[SevenNet-0 (machine-learned potential)] MnCo3 (space group Pm-3m): polycrystalline shear modulus in the Voigt-Reuss-Hill approximation = 60.40 GPa, polycrystalline Young's modulus (Hill) = 153.7 GPa, elastic stiffness c11 = 162.9 GPa, elastic stiffness c12 = 87.54 GPa, elastic stiffness c44 = 82.86 GPa, ν_VRH = 0.273
[DFT (LDA)] BaPbZr2O6 (space group Amm2, no. 38): a = 8.252 Å, unit-cell parameter b = 5.837 Å, length of lattice vector c = 5.906 Å, mass density = 7.272 g/cc, average nearest-neighbor distance = 2.145 Å, shortest distance between lead and a neighbouring atom = 2.330 Å
[revTPSS] Au (space group Im-3m, no. 229): electronic DOS g(EF) = 0.283 states/eV per atom, average vF = 14.17 10⁵ m/s, elastic stiffness c11 = 166.7 GPa, elastic stiffness c12 = 175.4 GPa, elastic stiffness c44 = 80.07 GPa
[DFT (LDA)] ScIn3C3 (space group P-6m2, no. 187) (remark: without LO-TO splitting): maximum zone-center phonon frequency (no LO-TO splitting) = 535 cm⁻¹